## ZnMnCrO4 (C2/c)
r2SCAN results
formation enthalpy: -2.12 eV atom⁻¹

## LiTiCl3 (#161)
r²SCAN+U+rVV10 results
formation enthalpy: -1.93 eV atom⁻¹

## Ca2RuH6 (#225)
PBE results
formation enthalpy: -0.61 eV atom⁻¹

## CoOF (#31)
r²SCANh results
formation enthalpy: -1.80 eV atom⁻¹

## CsCaRu4As4 (P4/mmm)
r²SCAN+rVV10 results
formation enthalpy: -0.62 eV atom⁻¹

## Mg2TiO4 (#139)
r2SCAN results
formation enthalpy: -3.08 eV atom⁻¹
measured: Mg2TiO4 (Fd-3m): formation enthalpy = -2163.3 kJ/mol (298 K)

## Si3(PO4)N3 (#160)
r2SCAN results
formation enthalpy: -1.78 eV atom⁻¹

## BaAu2SnTe4 (#23)
r²SCAN+rVV10 results
formation enthalpy: -0.61 eV atom⁻¹